tetragonal YMg4In2 in P42/mnm, #136 / r²SCAN (remark: elastically unstable) / second-order elastic constant C11 42.9 GPa / second-order elastic constant C12 59.5 GPa / second-order elastic constant C13 38.7 GPa / second-order elastic constant C33 89.3 GPa / second-order elastic constant C44 30.6 GPa / second-order elastic constant C66 24.7 GPa
Mo4ZnGeC2 in P-6m2 / r²SCAN / second-order elastic constant C11 338 GPa / second-order elastic constant C12 113 GPa / second-order elastic constant C13 168 GPa / second-order elastic constant C33 300 GPa / second-order elastic constant C44 132 GPa
orthorhombic Mn5CuAl6 in Cmmm, #65 / r²SCAN / second-order elastic constant C44 114 GPa / second-order elastic constant C55 117 GPa / second-order elastic constant C66 87.7 GPa
CdZn2PBr3 in Pm / r2SCAN+rVV10 / second-order elastic constant C46 -1.5 GPa